First-principles data

With r²SCAN+rVV10, we obtain for BaSnN₂ [#166] a net spin moment of 0.00 μ_B/atom.

Calculations on Li₂NiGe [#216] with DFT-PBEsol yield a volumetric mass density of 5.08 g/cm3 and an electronic DOS g(EF) of 0.42 per eV per atom.

With r²SCAN+rVV10, we obtain for calcium hydride bromide [#129] an electron density-of-states effective mass of 0.89 m0, an electron effective mass in the lightest direction of 0.55 m0, an electron effective mass in the heaviest direction of 2.69 m0, a vertical energy gap from the conduction band edge to the next band up of 0.70 eV, a DOS effective mass md* for holes of 1.46 m0 and a smallest principal effective mass of holes of 0.47 m0.

Calculations on Sr₃In₂P₄ [#58] with DFT-r2SCAN yield a volumetric mass density of 4.20 g/cm3, an energy above the convex hull of competing phases of -14 meV/atom and a cohesive energy of 3.66 eV atom⁻¹. Measurements on it find a density of 4.28 g/cm³ (orthorhombic, X-ray density).

Calculations on TiFeOsSi [#129] with DFT-r2SCAN yield a volumetric mass density of 10.73 g/cm3, an energy above the convex hull of competing phases of 43 meV/atom and a cohesive energy of 6.13 eV atom⁻¹.

Calculations on antiperovskite Sc₃InN with DFT-r2SCAN yield a volumetric mass density of 4.94 g/cm3, an energy above the convex hull of competing phases of -112 meV/atom and an electronic DOS g(EF) of 0.47 per eV per atom.

Calculations on lanthanum niobate [#4] with DD-r²SCANH with spin-orbit coupling yield a DD-r2SCANH minimum direct gap minus fundamental gap of 0.02 eV.

With r²SCAN+rVV10, we obtain for Pb₄OSe₃ [#129] a net spin moment of 0.00 μ_B/atom.

Calculations on CsPb7 [R-3m] with DFT-r2SCAN yield a volumetric mass density of 8.79 g/cm3, an energy above the convex hull of competing phases of 65 meV/atom, a cohesive energy of 2.62 eV atom⁻¹ and an electronic DOS g(EF) of 0.45 per eV per atom.

With DFT-HSE06, we obtain for CuAlGeTe₄ [#82] a calculated lowest direct bandgap of 1.33 eV.

With DFT-r2SCAN, we obtain for Nb3SbS6 [P-62m] a calculated electronic band gap of 0.00 eV.

Calculations on half-Heusler TiPtGe with DFT-r2SCAN yield a formation energy from the elements of -0.97 eV atom⁻¹.

Calculations on K₂AgAs [#63] with the Wannier-Mott model (on r²SCAN's masses and permittivity) yield a Wannier-Mott exciton binding energy of 0.142 eV and an effective Bohr radius of the Mott-Wannier exciton of 8.3 angstrom.

With DFT-r2SCAN, we obtain for Ti2GeSi3 [C2] a r2SCAN electron-phonon resistivity at 300 K in the lowest-resistivity direction of 11.48 μΩ·cm, a r2SCAN electrical resistivity anisotropy ratio (max/min) of 1.13, a Ziman resistivity ρe-ph at T = 77 K (r²SCAN) of 1.00 μΩ·cm, a temperature coefficient of resistivity (TCR) due to electron-phonon scattering at 300 K, calculated with r2SCAN of 0.409 % per K, an electron mean free time in the Drude model at 300 K of 14.3 fs and a ħω_p (r²SCAN) of 5.24 eV.

Calculations on MgRh₂Ge [#225] with DFT-r2SCAN yield an electrical resistivity of a square nanowire 8 nm wide at 300 K (r2SCAN) of 45.0 μΩ·cm.

With DFT-PBEsol, we obtain for Zr2CuZn [Fm-3m] a volumetric mass density of 7.46 g/cm3 and an electronic DOS g(EF) of 1.24 per eV per atom.